DFT results

formula, space group, functional, result
BaCu(PO4)Cl, "P212121, no. 19", r²SCAN shifted to the HSE06 gap, direct optical absorption onset E_onset at 1 μm⁻¹ 3.53 eV; computed absorption threshold measured from the band-gap energy 0.04 eV; direct optical absorption onset E_onset at 10 μm⁻¹ 4.53 eV; coefficient of direct absorption for 589 nm light 0.00 per μm; ideal PCE at 0.5 μm absorber thickness (direct transitions only) 1.0 %
Sc2Mn4Zn3C3, "C2/c, no. 15", r²SCAN, volume per atom 12.3 Å³/atom